| formula | space group | theory | remark | energy of mixing from CaAg2Si2 and CaAg2Sn2 in the I4/mmm structure [meV/atom] |
|---|---|---|---|---|
| monoclinic Ag6Ca3Si2Sn4 | #12 | vdW-DF | doubtful: it includes the strain energy of another functional's geometry | 19.55 |